Simulation summary

[transition-state theory on rev-vdW-DF2//r²SCAN+rVV10] OH-terminated amorphous HfO2 (6.7 OH nm⁻²), reaction GeCl4 → GeCl3* + Cl*, 1.19 nm² cell, gas at 10 Pa (remark: this method missed its lab check on sticking probabilities; a higher saddle may lie on the way; a lower path may exist; one patch of a glass that a learned potential made; the product can fall back, so it assumes a further step that takes 1 s; with estimated vibrations): base-10 logarithm of the per-site net rate in s⁻¹ at 150 °C, assuming no competing reactions = -1.6, base-10 logarithm of the per-site net rate in s⁻¹ at 250 °C, assuming no competing reactions = -4.0, base-10 logarithm of the per-site net rate in s⁻¹ at 350 °C, assuming no competing reactions = -5.6, base-10 logarithm of the per-site net rate in s⁻¹ at 450 °C, assuming no competing reactions = -6.7
[transition-state theory on rev-vdW-DF2//r²SCAN+rVV10] clean (100) surface of TiN, Mo(CO)6 adsorbed on a full inhibitor layer of trimethoxy(propyl)silane (bound by Si(nPr)(OMe)3 → SiC5H13O2* + CH3O*; 1.7 per nm²), less one molecule per cell,, 1.78 nm² cell (remark: not checked against measurements; the adsorbed precursor has a lower state, perhaps behind a barrier; with estimated vibrations): Arrhenius desorption activation energy of the intact molecule at 250 °C = 0.82 eV, log10 of the molecular desorption rate constant in s⁻¹ at 150 °C = 9.1, log10 of the molecular desorption rate constant in s⁻¹ at 250 °C = 11.0, log10 of the molecular desorption rate constant in s⁻¹ at 350 °C = 12.3
[transition-state theory on HSE06-D3(BJ)//r²SCAN+rVV10] OH-terminated amorphous SiO2 (4.1 OH nm⁻²), HfCl4 adsorbed on a full inhibitor layer of phenol (bound by phenol + OH* → C6H5O* + H2O; 4.1 per nm²), less one molecule per cell,, 1.45 nm² cell, gas at 10 Pa (remark: not checked against measurements; one patch of a glass that a learned potential made; the slab has a lower form; with estimated vibrations): log10(equilibrium coverage) of the molecularly adsorbed species at 250 °C, as a fraction of sites and with reactions neglected = -6.5
[transition-state theory on rev-vdW-DF2//r²SCAN+rVV10] bare Ru(0001), reaction Hf(NMe2)4 → C8H23HfN4* + H* (by C-H scission; Hf(NMe2)4 = tetrakis(dimethylamido)hafnium) at a full inhibitor layer of diethyl disulfide (bound by Et2S2 → 2 C2H5S*; 2.5 per nm²), 1.57 nm² cell, gas at 10 Pa (remark: not checked against measurements; assumes that the H is carried off; the inhibitors move aside, over an unknown barrier; with estimated vibrations): base-10 logarithm of the per-site net rate in s⁻¹ at 150 °C, assuming no competing reactions = -13.4, base-10 logarithm of the per-site net rate in s⁻¹ at 250 °C, assuming no competing reactions = -12.1, base-10 logarithm of the per-site net rate in s⁻¹ at 350 °C, assuming no competing reactions = -11.2